orthorhombic Hf0.5Zr0.5O2 between W(001) electrodes, model's only W atom bonded to seven W and one O in the electrode in a stack by PBEsol on r2SCAN geometries (remark: atoms' shifts narrowly missed their lab check; one small model of the interface) => initial-state contribution to the W 4f binding energy shift, referenced to the average over atoms inside the electrode -0.07 eV
sandwich of non-crystalline HfO2 between tungsten (110) slabs enriched in oxygen by 6.2 atoms per nm², model's only W atom bonded to eight W and three O in the electrode in a stack by PBEsol on r2SCAN geometries (remark: atoms' shifts narrowly missed their lab check; one small model of the interface; the stack has a lower, rebuilt form) => initial-state contribution to the W 4f binding energy shift, referenced to the average over atoms inside the electrode 0.79 eV
sandwich of non-crystalline SiO2 between tungsten (110) slabs enriched in oxygen by 1.8 atoms per nm², model's only W atom bonded to nine W and two O in the electrode in a stack by PBEsol on r2SCAN geometries (remark: atoms' shifts narrowly missed their lab check; one small model of the interface; the stack has a lower, rebuilt form) => initial-state contribution to the W 4f binding energy shift, referenced to the average over atoms inside the electrode 0.21 eV